Calculated properties

| Compound | Case | Theory | Remark | Nuclear quadrupole interaction constant C_Q(¹¹⁵In) [MHz] |
|---|---|---|---|---|
| amorphous InGaZnO4 of low density (4.75 g/cm³) | In atom (bonded to 6 O at 2.09 to 2.48 Å), defect-free, quenched sample 2 | HSE06 on r2SCAN geometries | such values missed their lab check, which had only other elements; a learned potential made the glass | -227 |